{"compound": "BiSiTe3", "space_group": "R-3", "system": "(0001) surface, ending in 3 Te over Si, from the bulk band edges", "method": "r²SCAN+rVV10", "CBM depth below vacuum [eV]": 4.0}